## YLaO2H2 (space group P-4m2), 1 + 1 superlattice
r²SCAN results
density: 5.294 g/cm³
mean distance to the nearest neighbour: 2.339 Å
lattice constant a: 3.861 Å
lattice constant c: 5.509 Å
mean distance from La to its 8 nearest neighbours: 2.415 Å
mean distance from Y to its 8 nearest neighbours: 2.330 Å

## Pt2Ga3 (space group P-3m1)
r²SCAN results
density: 12.17 g/cm³
mean distance to the nearest neighbour: 2.525 Å
lattice constant a: 4.244 Å
lattice constant c: 5.244 Å
mean distance from the Ga site to its first shell of neighbours: 2.775 Å
measured: a = 4.23, c = 5.18 Å (Ni2Al3 type, X-ray diffraction)

## In3BSbAs3 (space group R3m)
r²SCAN results
density: 5.608 g/cm³
mean distance to the nearest neighbour: 2.457 Å
lattice constant a: 4.166 Å
lattice constant c: 41.48 Å
mean distance from the B site to its 4 nearest neighbours: 2.399 Å

## In2Pd3 (space group P-3m1)
r²SCAN results
density: 9.667 g/cm³
mean distance to the nearest neighbour: 2.708 Å
lattice constant a: 4.463 Å
lattice constant c: 5.467 Å
mean distance from the Pd site to its first shell of neighbours: 2.841 Å

## Heusler InCu2Ti
GGA-PBEsol results
density: 8.212 g/cm³
mean distance to the nearest neighbour: 2.670 Å
lattice constant a: 6.166 Å
mean distance from the Ti site to its 8 nearest neighbours: 2.670 Å
measured: a = 6.222 Å (Cu2MnAl type)

## Zr3S2Se4 (space group P-3m1)
r2SCAN+D3(BJ) results
density: 4.908 g/cm³
mean distance to the nearest neighbour: 2.633 Å
lattice constant a: 3.747 Å
lattice constant c: 18.19 Å
mean distance from the Zr site to its 6 nearest neighbours: 2.647 Å

## Pd2TaTiSi2 (space group Amm2)
r²SCAN results
density: 9.088 g/cm³
mean distance to the nearest neighbour: 2.626 Å
lattice constant a: 3.599 Å
lattice constant b: 4.058 Å
lattice constant c: 12.46 Å
mean distance from the Pd site to its first shell of neighbours: 2.714 Å

## HgRb2Se (space group Fm-3m)
HSE results
density: 5.133 g/cm³
mean distance to the nearest neighbour: 3.617 Å
lattice constant a: 8.354 Å
mean distance from the Rb site to its 8 nearest neighbours: 3.617 Å

## ReTa5 (space group P4/mmm)
r²SCAN results
density: 17.38 g/cm³
mean distance to the nearest neighbour: 2.802 Å
lattice constant a: 3.235 Å
lattice constant c: 9.961 Å
mean distance from the Re site to its 8 nearest neighbours: 2.770 Å

## Al2AuBa2 (space group R-3m)
r²SCAN results
density: 4.991 g/cm³
mean distance to the nearest neighbour: 2.946 Å
lattice constant a: 4.396 Å
lattice constant c: 31.35 Å
mean distance from the Au site to its 6 nearest neighbours: 2.628 Å

## CdZnMgSe3 (space group P1)
GGA-PBEsol results
density: 4.780 g/cm³
mean distance to the nearest neighbour: 2.494 Å
lattice constant a: 7.183 Å
lattice constant b: 7.195 Å
lattice constant c: 7.210 Å
mean distance from the Se site to its 4 nearest neighbours: 2.549 Å

## Zn5Ni4Cu (space group P4/mmm)
r²SCAN results
density: 8.840 g/cm³
mean distance to the nearest neighbour: 2.491 Å
lattice constant a: 2.688 Å
lattice constant c: 16.26 Å
mean distance from the Cu site to its 8 nearest neighbours: 2.570 Å

## WHfS2Se2 (space group C2/m)
r2SCAN+rVV10 results
density: 7.597 g/cm³
mean distance to the nearest neighbour: 2.494 Å
lattice constant a: 13.58 Å
lattice constant b: 3.475 Å
lattice constant c: 6.018 Å
β of the conventional cell: 115.9 °

## SrSiF6 (space group Fm-3m)
GGA-PBEsol results
density: 2.774 g/cm³
mean distance to the nearest neighbour: 1.789 Å
lattice constant a: 8.193 Å
mean distance from the Sr site to its 6 nearest neighbours: 2.393 Å

## K2SF4Cl2 (space group I4/m)
GGA-PBEsol results
density: 2.208 g/cm³
mean distance to the nearest neighbour: 2.133 Å
lattice constant a: 6.625 Å
lattice constant c: 8.813 Å
mean distance from the K site to its 4 nearest neighbours: 2.659 Å

## ordered AlCuSTe0.5Se0.5 (space group Cm)
HSE results
density: 4.767 g/cm³
mean distance to the nearest neighbour: 2.384 Å
lattice constant a: 14.19 Å
lattice constant b: 3.699 Å
lattice constant c: 6.448 Å
β of the conventional cell: 111.6 °

## CuAsS (space group Pmn21)
r²SCAN results
density: 5.465 g/cm³
mean distance to the nearest neighbour: 2.281 Å
lattice constant a: 3.550 Å
lattice constant b: 4.936 Å
lattice constant c: 5.915 Å
mean distance from the Cu site to its 6 nearest neighbours: 2.467 Å
measured: CuAsS (lautite, Pna21): density = 4.9 g/cm³ (measured)

## Al2AuPt (space group Fm-3m)
r²SCAN results
density: 12.24 g/cm³
mean distance to the nearest neighbour: 2.698 Å
lattice constant a: 6.231 Å
mean distance from the Au site to its 8 nearest neighbours: 2.698 Å

## In2PdHf (space group P4/mmm)
r²SCAN results
density: 11.03 g/cm³
mean distance to the nearest neighbour: 2.890 Å
lattice constant a: 3.178 Å
lattice constant c: 7.672 Å
mean distance from the Hf site to its 12 nearest neighbours: 3.123 Å

## SrAg2Cu (space group R3m)
r²SCAN results
density: 6.513 g/cm³
mean distance to the nearest neighbour: 2.771 Å
lattice constant a: 4.524 Å
lattice constant c: 15.83 Å
mean distance from the Cu site to its 10 nearest neighbours: 2.953 Å

## AgCs5Cl4 (space group I4/mmm)
r²SCAN results
density: 3.384 g/cm³
mean distance to the nearest neighbour: 3.498 Å
lattice constant a: 5.023 Å
lattice constant c: 35.56 Å
mean distance from the Cl site to its 6 nearest neighbours: 3.542 Å

## Sr2SCl2 (space group P-3m1)
r2SCAN+D3(BJ) results
density: 3.270 g/cm³
mean distance to the nearest neighbour: 2.914 Å
lattice constant a: 4.441 Å
mean distance from the Sr site to its 6 nearest neighbours: 2.972 Å

## Ru2Lu (space group Fd-3m)
r²SCAN results
density: 12.29 g/cm³
mean distance to the nearest neighbour: 2.772 Å
lattice constant a: 7.414 Å
mean distance from the Ru site to its 6 nearest neighbours: 2.621 Å

## HfNbC (space group R3m)
GGA-PBEsol results
density: 10.60 g/cm³
mean distance to the nearest neighbour: 2.195 Å
lattice constant a: 3.186 Å
lattice constant c: 15.16 Å
mean distance from the Hf site to its 3 nearest neighbours: 2.245 Å

## LaIn2BiTe2S2 (space group P2/m)
r²SCAN results
density: 5.709 g/cm³
mean distance to the nearest neighbour: 3.051 Å
lattice constant a: 7.607 Å
lattice constant b: 4.391 Å
lattice constant c: 8.347 Å
β of the conventional cell: 110.7 °

## RhNiP (space group F-43m)
r²SCAN results
density: 8.275 g/cm³
mean distance to the nearest neighbour: 2.324 Å
lattice constant a: 5.367 Å
mean distance from the Rh site to its 4 nearest neighbours: 2.324 Å

## ordered Zr0.5Ti0.5Se2Br2 (space group C2)
r2SCAN+D3(BJ) results
density: 4.844 g/cm³
mean distance to the nearest neighbour: 2.510 Å
lattice constant a: 6.713 Å
lattice constant b: 12.20 Å
lattice constant c: 7.026 Å
β of the conventional cell: 112.7 °

## SiPt (space group Pm-3m)
GGA-PBEsol results
density: 13.11 g/cm³
mean distance to the nearest neighbour: 2.638 Å
lattice constant a: 3.046 Å
mean distance from the Pt site to its 4 nearest neighbours: 2.638 Å
measured: SiPt (Pnma): density = 12.4 g/cm³ (300 K)

## Na3In3Se2S4 (space group C2/m)
r²SCAN results
density: 4.369 g/cm³
mean distance to the nearest neighbour: 2.718 Å
lattice constant a: 6.681 Å
lattice constant b: 11.59 Å
lattice constant c: 6.868 Å
β of the conventional cell: 90.20 °

## ZnTe (space group Pmmn)
r²SCAN results
density: 5.183 g/cm³
mean distance to the nearest neighbour: 2.627 Å
lattice constant a: 4.311 Å
lattice constant b: 13.36 Å
lattice constant c: 6.440 Å
mean distance from the Zn site to its 4 nearest neighbours: 2.660 Å
measured: ZnTe (F-43m): density = 5.7 g/cm³ (300 K)

## Ga2Al2P3Bi (space group P3m1)
r²SCAN results
density: 4.491 g/cm³
mean distance to the nearest neighbour: 2.410 Å
lattice constant a: 3.991 Å
lattice constant c: 13.28 Å
mean distance from the Bi site to its 4 nearest neighbours: 2.645 Å

## Al6Pt4RhRu (space group I4/mmm)
r²SCAN results
density: 11.29 g/cm³
mean distance to the nearest neighbour: 2.574 Å
lattice constant a: 4.180 Å
lattice constant c: 19.30 Å
mean distance from Rh to its 14 nearest neighbours: 2.781 Å
mean distance from Ru to its 14 nearest neighbours: 2.738 Å